compound  symmetry  system  functional  Bader charge of Ca (in the lowest state) [e]  magnetic moment of Ca (in the lowest state) [μB]  relaxation volume (in the lowest state) [Å³]  shortest Ca-C distance (in the lowest state) [Å]  shortest Ca-Mo distance (in the lowest state) [Å]
MoC (molybdenum monocarbide)  P-6m2  vacancy-mediated Ca diffusion, on Mo's site, paired with a vacancy of Mo  DFT (r2SCAN)  1.25  0  0.9  2.44  2.67